With r2SCAN, we obtain for an In atom (neighbours O at 2.08, 2.13, 2.14, 2.18 and 2.20 Å; H at 2.09 Å; nearest metal Ga at 2.91 Å; 2.09 Å from the defect) at an O vacancy holding two H (charge +1; as H2; the missing O was bonded to 2 In, 1 Ga and 1 Zn; nearest metals Zn at 2.3 Å, In at 2.3 Å, In at 2.5 Å, Ga at 2.5 Å and In at 3.3 Å) in a-In–Ga–Zn–O with cation ratio In:Ga:Zn = 1:2:1 (remark: a learned potential made the glass; this form is never the stable one in HSE06) an integrated s spin density within the atom's PAW sphere of 0.014 electrons, a spin-up minus spin-down p occupancy of the atom's PAW sphere of 0.024 electrons and a d component of the site-projected spin magnetisation (PAW sphere) of 0.011 electrons.
With rev-vdW-DF2//r²SCAN+rVV10, we obtain for the reaction [C4H9O]* + Ru(tmm)(CO)3 → [C4H9O]Ru(tmm)(CO)2* + CO (Ru(tmm)(CO)3 = tricarbonyl(trimethylenemethane)ruthenium) at a full inhibitor layer of butanal (bound by butanal + H* → C4H9O*; 3.0 per nm²), less one molecule per cell, on hydroxylated m-ZrO₂(1̄11) surface (4.5 bridging OH/nm²) (1.33 nm² cell) (remark: not checked against measurements; the separated products may be too high) a reaction energy from the separated reactants to the separated products of 1.30 eV.
Calculations on thermal ALD of ruthenium on Ru(0001) with [RuCl₂(CO)₃]2 as the precursor and HCOOH as the co-reactant (doses: 10 Pa for 2 s then 100 Pa for 10 s, with 5 s purges) with a mean-field microkinetic model on RPBE//rev-vdW-DF2 (worse than guessing on published processes) (remark: this model missed its lab check; the model has no sink for the precursor's carbon, so any that stays limits growth; unlimited, CVD-like growth from an endless supply of gas) yield a net GPC (Ru, 400 °C) of 2.9 atoms/nm².
Calculations on the ligand transfer F* + BCl3 → Cl* + BFCl2, which hands Cl to a top Si atom (originally bonded to 3 O and 1 F) on amorphous SiO2 with 4.1 F per nm² (1.45 nm² cell) with RPBE//r²SCAN+rVV10 (remark: not checked against measurements; one patch of a glass that a learned potential made) yield an adsorption energy before reaction (negative if bound) of 0.35 eV, a reaction energy from the separated reactants to the separated products of -0.02 eV, a reaction energy from the separated reactants to the adsorbed products, before desorption of 0.11 eV and a desorption energy (E_des) of the gas-phase product of -0.13 eV.
Calculations on the transition state of the gas-phase reaction HfCp2Cl2 + SiH3OH → Hf(OSiH3)Cp2Cl + HCl (singlet path; second reactant: a molecular model of a lone silanol, in its smallest model; surface modeled: silica) with ωB97X-D3(BJ) yield an absolute frequency of the imaginary mode of 130 cm⁻¹ and a Hirshfeld charge of the first reactant fragment of 0.02 e.
Calculations on gaseous Ir(cod) (name: (1,5-cyclooctadiene)iridium) with ωB97X-D3(BJ) yield a Hirshfeld charge on Ir of 0.12 e, a Hirshfeld charge on the 1,5-cyclooctadiene ligand of -0.12 e, a Hirshfeld atomic spin population of iridium of 0.83 and a Hirshfeld spin population on the 1,5-cyclooctadiene ligand of 0.17.
With RPBE + defect scattering theory, we obtain for Cu at a substitutional site in Au (gold) in Fm3̄m (remark: spin-orbit coupling would change it) a Δρ0/c in the dilute limit of 0.250 μΩ cm per at.%.
Calculations on an ordered monolayer of the carboxylic acid C13H26O2 (R-COOH → RCOO* + ½ H2, R = dodecyl) on bare TiN(100) (4.48 molecules per nm², 2 per cell) with rev-vdW-DF2 (remark: this kind of calculation missed its lab check) yield a z_max(molecules) − z_max(uncoated surface), excluding H atoms of 15.0 Å.
With PBE0-D3(BJ) on r²SCAN+rVV10 geometries, we obtain for the reaction Si-F + HCl → Si-Cl + HF of one molecule with one Si-F bond in 7 at.% F-doped silica glass (SiOF) modeled as Si₃₆F₈O₆₈ (mean over 3 typical bonds) (remark: the same calculation in r2SCAN+rVV10 missed its lab check on reaction energies; the glass is a bond-switching model) a ΔEr (free gas + empty glass → reacted glass + free gaseous byproduct, < 0 if favorable) of 0.52 eV.
Calculations on the reaction N-H* + Ir(acac)3 → N-Ir(acac)2* + Hacac (first ligand exchange) on (0001) surface of β-Si₃N₄ covered by 6.0 NH₂ and 6.0 NH per nm² (1.50 nm² cell) with HSE06-D3(BJ)//r²SCAN+rVV10 with a ωB97M-V cluster correction (remark: not checked against measurements) yield an E_des of the gaseous product of 0.94 eV.
With scalar-relativistic r²SCAN, we obtain for a single gas-phase pair of neutral N and Hf atoms (lowest electronic state found, positive if the Hf end is positive) a dipole moment at R = 0.5 Å of -1.23 D, a dipole moment at R = 0.6 Å of -0.58 D, a dipole moment at R = 0.7 Å of 0.21 D, a dipole moment at R = 0.8 Å of 1.15 D, a dipole moment at R = 0.9 Å of 0.74 D and a dipole moment at R = 1 Å of -2.04 D.
With HSE06-D3(BJ)//r²SCAN+rVV10, we obtain for the etch step CH2F2(g) → CH2F (on 1 Si) + F (on 1 Si) (CH2F2 breaking its C-F bond) on adsorbate-free Si(100)-p(2×2) with tilted Si–Si dimers (1.18 nm² cell) (remark: its k-points omit Γ, so the gap may be too wide) a computed band gap of the thin slab before the reaction step, including surface states of 0.80 eV, a slab valence band maximum (VBM) including surface states, relative to vacuum, before reaction of -5.51 eV, a pre-reaction lowest unoccupied energy level of the slab with respect to vacuum of -4.71 eV and a computed thin-slab band gap including surface states at the transition state of 0.86 eV.
Calculations on tetragonal P42/nmc HfO₂ with Bi substituting 6.25% of the cation sites and charge-compensating vacancies on 1.56% of the O sites (stress-free, one quasi-random Hf30Bi2O63 cell) with LDA (remark: the same calculation in r2SCAN+rVV10 missed its lab check; the tetragonal cell is distorted, and is tetragonal only on average) yield an energy referenced to the polar Pca21 structure of 33.9 meV per formula unit.
Calculations on CH3O adsorbed on Co/Si-terminated CoSi(100) with optB88-vdW//rev-vdW-DF2 (remark: the same calculation in rev-vdW-DF2 missed its lab check) yield a formation energy E_f with respect to gaseous CH₄, H₂O and H₂ of 0.03 eV.
Calculations on a surface Pt atom (bonded to 9 Pt, and to Mo of the adsorbate; 0.1 Å above the adsorbate-free surface's top heavy atom; one of 2 alike) beside the adsorbed product of the step MoO2Cl* → MoO2* + Cl* (earlier: MoO2Cl2 dissociates at its bond to Cl) on bare (111)-oriented platinum surface (coverage 0.94 per nm²) with r²SCAN+rVV10 (remark: the program warned about the relaxation's electronic state; the product may have lower forms) yield a shortest Pt–Pt bond length of 2.68 Å, a longest Pt–Pt bond length of 2.95 Å and a Pt–Mo bond length to the adsorbate of 2.49 Å.
Calculations on the complex formed by N replacing O and W replacing Hf in HfZrO₄ (hafnium zirconate) in Pc (polar orthorhombic phase, Hf and Zr in alternate (001) planes, charge +1, on the O site with 2 Hf at 2.04 to 2.13 Å and 1 Zr at 2.17 Å) with r2SCAN yield a Bader partial charge q on one oxygen atom lying 2.2 Å from the defect center of -1.27 e, an O Bader charge (mean of 2 atoms, 2.3 Å from defect centre) of -1.27 e, a Bader partial charge q on one oxygen atom lying 2.5 Å from the defect center of -1.28 e, a Bader partial charge q on one oxygen atom lying 2.6 Å from the defect center of -1.27 e, a Bader partial charge q on one oxygen atom lying 2.9 Å from the defect center of -1.32 e and a Bader partial charge q on one zirconium atom lying 3.0 Å from the defect center of 2.65 e.
With ωB97M-V//PBE0-D3(BJ), we obtain for the gas-phase reaction BiMe3 + NH3 → BiMe2(NH2) + CH4 (remark: not checked against measurements; the barrier from the reactants' complex may be much higher) a one-step enthalpic barrier at 298 K, measured from the isolated reactants of 178.1 kJ mol⁻¹, a Δ‡G (one step, 298 K, 1 bar, from separated reactants) of 218 kJ mol⁻¹, a Δ‡G (one step, 500 K, 1 bar, from separated reactants) of 245 kJ mol⁻¹ and a Δ‡G (one step, 700 K, 1 bar, from separated reactants) of 272 kJ mol⁻¹.
With harmonic transition-state theory on optB88-vdW//rev-vdW-DF2, we obtain for AlI₂* + NiCl₂* → AlClI₂* + NiCl* on NiAl(110) (Al/Ni termination) (remark: the same calculation in rev-vdW-DF2 missed its lab check on barriers; further bonds break past the saddle) a log10(kf/s⁻¹) at 200 °C, per site at unit coverages of 9.8, a log10(kf/s⁻¹) at 300 °C, per site at unit coverages of 10.3 and a log10(kf/s⁻¹) at 400 °C, per site at unit coverages of 10.6.
Calculations on V_O defect in amorphous Ga-Zn oxide, Ga/Zn = 1/5 (150-atom sample no. 4, Fermi level at the conduction band minimum, against ½O2) with HSE06 (remark: a learned potential made the glass; not checked against measurements) yield a combined formation (lowest) and long-range migration energy, E_f + Eb, in the +2 charge state of 4.58 eV.
Calculations on the chlorine-transfer step Cp2ScCl* + AlCl₃* → Cp2Sc* + AlCl₄* on Al₃Sc(111) with Al/Sc termination with harmonic transition-state theory on RPBE//rev-vdW-DF2 (remark: further bonds break past the saddle) yield a log10(kf/s⁻¹) at 200 °C, per site at unit coverages of 2.9, a log10(kf/s⁻¹) at 300 °C, per site at unit coverages of 4.6, a log10(kf/s⁻¹) at 400 °C, per site at unit coverages of 5.7 and a log10 of the backward rate constant in site⁻¹ s⁻¹ at 300 °C and unit coverages of 12.8.
Calculations on MoO2Cl2 adsorbed on a full inhibitor layer of ethanethiol (bound by EtSH + OH* → C2H5S* + H2O; 4.5 per nm²), less one molecule per cell, on amorphous Al₂O₃ with 7.2 OH/nm² (1.11 nm² cell) with transition-state theory on rev-vdW-DF2//r²SCAN+rVV10 (remark: not checked against measurements; one patch of a glass that a learned potential made; the slab has a lower form; with estimated vibrations) yield an Arrhenius activation energy of molecular desorption at 400 °C of 0.97 eV, a log10 of the molecular desorption rate constant in s⁻¹ at 250 °C of 8.8, a log10 of the molecular desorption rate constant in s⁻¹ at 400 °C of 10.9 and a log10 of the molecular desorption rate constant in s⁻¹ at 550 °C of 12.2.
With harmonic transition-state theory on optB88-vdW//rev-vdW-DF2, we obtain for loss of one H atom from adsorbed HCN to the surface, forming CN* and H*, on Si-terminated Mo₃Si(110) (remark: the same calculation in rev-vdW-DF2 missed its lab check on barriers) a log10(k1/s⁻¹), forward step, T = 200 °C of 4.7, a log10(k1/s⁻¹), forward step, T = 300 °C of 6.3, a log10(k1/s⁻¹), forward step, T = 400 °C of 7.4, a log10 of the backward rate constant in site⁻¹ s⁻¹ at 300 °C and unit coverages of 11.9 and a log10 of the reactive sticking coefficient at 300 °C of 0.0.
Calculations on an excess Au atom in non-crystalline Ti₄₂C₁₇N₄₁ (relaxed from the largest voids, mean over sites) with r2SCAN (remark: a learned potential made the glass) yield a QB(Au) at the TS of the lowest-Ea hop of -0.21 e, a Bader volume of Au at the saddle point of the lowest-barrier hop of 23.1 Å^3, a magnetic moment of Au at the saddle point of the lowest-barrier hop of 0.0 Bohr magnetons and a d_min(Au–X), X = any atom, at the lowest-energy-barrier saddle point of 2.23 Å.
With RPBE//rev-vdW-DF2, we obtain for the elementary step CH₃C(O)CH₂O* + * → CH₃C(CH₂)O* + O* on Cu(111) a transition-state energy relative to the adsorbed reactant of 1.23 eV.